At the rev-vdW-DF2 level, the band of the bend of OH bonded to two Al and Hf (the 3rd highest in wavenumber of 3 such; 2 modes per cell) at the reacting site after the step O-H* + Hf(OMe)4 → O-Hf(OMe)3* + MeOH on hydroxylated α-Al2O3(0001), with 15.3 bridging OH per nm² (1.4 nm² cell) (remark: not checked against measurements; the product may have lower forms; less sure, as it couples to atoms that were held) shows an infrared intensity (per cell, field normal to the surface) of 8.9 km/mol.
At the rev-vdW-DF2 level, the band of the wag of NH2 bonded to two Si (one mode per cell) at the reacting site after the step N-MoCl4* + NH3 → N-MoCl3(NH2)* + HCl (earlier: MoCl5 binds at N-H and loses Cl as HCl; one surface proton had also moved) on β-Si3N4(0001) functionalized with NH2 at 6.0/nm² and NH at 6.0/nm² (1.5 nm² cell) (remark: such values missed their lab check in r2SCAN+rVV10; the product may have lower forms) shows a harmonic wavenumber of 1234 cm-1.
At the LAK with a full core hole on r2SCAN geometries level, an O atom (neighbours In at 2.09 Å (which has 5 O), In at 2.11 Å (6 O), In at 2.14 Å (6 O)) in amorphous In-Ga-Zn oxide (In:Ga:Zn = 3:1:1) (defect-free, quenched sample 4, 1 eV broadening, energy scale calibrated to ZnO's measured peak) (remark: such values missed their lab check; a learned potential made the glass) shows an onset of the O K-edge absorption (where the cross-section reaches 0.25 Mb) of 531.20 eV, a centroid of the O K-edge absorption (over 528 to 548 eV) of 537.73 eV, a peak energy of the O K-edge absorption (1st of 2 peaks) of 532.9 eV and a peak energy of the O K-edge absorption (2nd of 2 peaks) of 537.7 eV.
At the rev-vdW-DF2 level, Mo(CH2CHCH2)Cp(CO)2 adsorbed on Mo(110) precovered with 1.7 CH2CHCH2 per nm² (1.75 nm² cell) (remark: an adsorbed state may be short-lived) shows a longest C-C bond length within the adsorbate of 1.50 Å, a Mo-H bond length within the adsorbate of 2.08 Å and a longest C-O bond length within the adsorbate of 1.33 Å.
According to r2SCAN, C interstitial at the (112) coherent twin boundary in niobium (Nb) (Im-3m) (after sliding sideways from the ideal structure) has a Bader charge of C (on the lowest site in the fault) of -1.85 e, a distance from C to its nearest atom (on the lowest site in the fault) of 2.027 Å, a Bader charge of C (far from the fault) of -1.85 e, a distance from C to its nearest atom (far from the fault) of 2.042 Å and a relaxation volume (far from the fault) of 9.0 Å³.
According to r2SCAN, a Si dangling bond (backed by three Si) near the interface of SiO2 on Si0.75Ge0.25(001) strained to Si (0.8 Å into the Si0.75Ge0.25 from interface 2) (remark: one site in one model; shallow levels aren't counted) has a stable charge with the Fermi level at the VBM of Si0.75Ge0.25 of 0.00 e and a stable charge with the Fermi level at the CBM of Si0.75Ge0.25 of -1 e.
According to harmonic transition-state theory on r2SCAN+rVV10//rev-vdW-DF2, the reaction SiCl3F* → SiCl3* + F* on Si-terminated IrSi(011) (axes b < a < c) (remark: the same calculation in rev-vdW-DF2 missed its lab check on barriers; the path may rise further; only an estimate, as no saddle converged; further bonds break past the saddle) has a log10 of the forward rate constant in s⁻¹ (200 °C) of 3.5, a log10 of the forward rate constant in s⁻¹ (300 °C) of 5.1, a log10 of the forward rate constant in s⁻¹ (400 °C) of 6.1, a log10 of the backward rate constant in s⁻¹ (300 °C, per site at unit coverages) of -9.2 and a log10 of the reaction probability per collision from the gas (300 °C) of -7.0.
According to scalar-relativistic Hartree-Fock, an isolated pair of neutral Al atoms (lowest electronic state found, spin-unrestricted) (remark: unlike r2SCAN's) has a net number of unpaired spins (0.125 Å apart) of 0.00 and a net number of unpaired spins (0.15 Å apart) of 0.00.
At the r2SCAN-D4//ωB97X-D3(BJ) level, the gas-phase dissociative ionization e⁻ + SnF4(PH3) → SnF3(PH3)⁺ + F + 2 e⁻ (remark: not checked against measurements) shows a thermochemical threshold energy at 0 K of 12.41 eV.
At the LAK on r2SCAN geometries level, a Ga atom (neighbours O at 1.81, 1.88, 1.92 and 1.92 Å; H at 2.00 Å; nearest metal Ga at 2.86 Å; 1.89 Å from the defect) at an O vacancy holding one H (charge 0; as H on metal; the missing O was bonded to 3 Ga; nearest metals Ga at 1.9 Å, Ga at 1.9 Å, Ga at 2.5 Å, Ga at 3.3 Å and Ga at 3.3 Å) in amorphous In-Ga-Zn-O (In:Ga:Zn = 1:3:2) (remark: a learned potential made the glass; this form is never the stable one in HSE06) shows a net s spin on the atom (in its PAW sphere) of 0.004 electrons, a net p spin on the atom (in its PAW sphere) of 0.004 electrons and a net d spin on the atom (in its PAW sphere) of 0.002 electrons.
According to ωB97M-V//ωB97X-D3(BJ), gaseous Rh(acac)(C4H6) (name: (acetylacetonato)(butadiene)rhodium) has a change in the cation's energy on relaxing from the neutral's geometry of -0.28 eV.
According to r2SCAN-D4//ωB97X-D3(BJ), the gas-phase dissociative ionization e⁻ + Te(NMe2)(OH) → Te(NMe2) + OH⁺ + 2 e⁻ (remark: not checked against measurements) has a thermochemical threshold energy at 0 K of 15.58 eV.
According to rev-vdW-DF2//r2SCAN+rVV10, ZnMe2 adsorbed on amorphous HfO2 with 6.7 OH per nm² (coverage 0.84 per nm², intact) (remark: not checked against measurements; one small patch, and a learned potential made the glass) has an adsorption energy (negative if bound) of -0.57 eV.
At the PBEsol level, polar o-HfO2 with 3.12% of the cations replaced by Mg and 1.56% of the O sites left vacant as compensation (stress-free, one quasi-random Hf31MgO63 cell, single domain, axis 1 the long one and 3 along the polarization as counted from fluorite) (remark: not checked against measurements) shows an elastic constant C44 of 85 GPa, an elastic constant C55 of 83 GPa and an elastic constant C66 of 122 GPa.
At the r2SCAN+rVV10 level, AlMeCl2 adsorbed on bare Ge(100), with buckled dimers (p(2×2)) (coverage 0.78 per nm², intact) shows a net Bader charge on the adsorbate of 0.07 e and a vacuum level shift on adsorption of 0.01 eV.
According to r2SCAN+rVV10, an MFM capacitor of tetragonal (P4mm) BaTiO3 (001) with its Ni-terminated NiAl(001) top and bottom electrodes shorted (17 cation planes thick, ending in BaO, CsCl-type NiAl strained to fit the film, abrupt single-domain model) (remark: not checked against measurements) has an out-of-plane zero-field polarization of the structure in the film's middle of 31.9 μC/cm², an electric displacement field in the film's middle of 31.6 μC/cm², an out-of-plane strain in the film's middle (relative to the bulk at the same in-plane lattice) of -0.2 % and a mean out-of-plane polar cation-anion offset in the bulk of 0.14 Å.
At the scalar-relativistic PBE0 level, the Si–W pair (neutral atoms, isolated) (lowest electronic state found, head-on collision, by centre-of-mass energy) (remark: not checked against measurements; lacks spin-orbit coupling, which matters here) shows a distance of closest approach (at 1 eV) of 1.760 Å, a distance of closest approach (at 3 eV) of 1.680 Å, a distance of closest approach (at 10 eV) of 1.516 Å, a distance of closest approach (at 30 eV) of 1.301 Å and a distance of closest approach (at 100 eV) of 1.036 Å.
At the PBE0-D3(BJ)//ωB97X-D3(BJ) level, the gas-phase ion-pair formation e⁻ + TiCl(NMe2) → Ti(NMe2)⁺ + Cl⁻ + e⁻ (remark: not checked against measurements) shows a thermochemical threshold energy at 0 K of 7.45 eV.
At the PBEsol on HSE06 geometries level, the N-F pair (N_i–F_C) in 4H-silicon carbide (4H polytype, charge +1, spin 1/2, on the hexagonal site of C, about Cs symmetry, nucleus: Si with 4 C at 1.88 to 1.90 Å, 3.02 Å from the atom with the most spin, mean of 2 alike) (remark: a lower, rearranged state exists) shows a net spin on the atom (in its Voronoi cell) of 0.001 electrons.
At the r2SCAN + Boltzmann transport with a constant mean free path level, indium triphosphide (InP3) (R-3m) (r2SCAN structure) (remark: this method missed its lab check; the mean Hall coefficient's sign depends on the scattering that is assumed; the bands' parts of the mean Hall coefficient nearly cancel, so unequal scattering could change even its sign) shows an ordinary weak-field Hall coefficient at 295 K (negative if electron-like) (field along a) of 14.9 ×10⁻¹⁰ m³/C, an ordinary weak-field Hall coefficient at 295 K (negative if electron-like) (field along c) of 18.1 ×10⁻¹⁰ m³/C and an ordinary weak-field Hall coefficient at 295 K (negative if electron-like) (averaged over directions) of 16.0 ×10⁻¹⁰ m³/C.
According to ωB97M-V/SMD//B3LYP-D4 with no outer waters, [Fe(C2H3N3)(OH)(H2O)4]²⁺(aq) (octahedral, sextet, ligand bound by 1 ring N, protonated at ring N; ligand, in any protonation state: 1,2,3-triazole) has a HOMO energy of -10.542 eV, a LUMO energy (may be a diffuse state) of -1.545 eV, a continuum solvation energy of -840.3 kJ/mol and a dipole moment (about the center of mass) of 7.29 D.
According to r2SCAN, an O vacancy holding one H in amorphous In-Ga-Zn oxide (In:Ga:Zn = 1:1:2) (charge +1, with H bonded to Ga at 1.62 Å, Zn at 1.87 Å, and 2.76 Å from the nearest O) (remark: a learned potential made the glass; this method's wavenumbers just missed their lab check) has a highest harmonic wavenumber of H of 1633 cm-1 and a Bader charge of H of -0.43 e.
At the CCSD(T)//ωB97X-D3(BJ) level, the Sc(OH) + O⁻ channel of DEA to gaseous ScO(OH) (remark: not checked against measurements) shows a thermochemical threshold energy at 0 K of 5.16 eV.
At the ωB97M-V//ωB97X-D3(BJ) level, the gas-phase ligand exchange TiBr4 + Al(CH3)3 → Ti(CH3)Br3 + Al(CH3)2Br (remark: not checked against measurements) shows a reaction enthalpy at 298 K of -23.7 kJ/mol, a Gibbs energy of reaction at 100 °C and 1 bar of -32.1 kJ/mol, a Gibbs energy of reaction at 200 °C and 1 bar of -35.1 kJ/mol, a Gibbs energy of reaction at 300 °C and 1 bar of -38.4 kJ/mol and a Gibbs energy of reaction at 400 °C and 1 bar of -41.8 kJ/mol.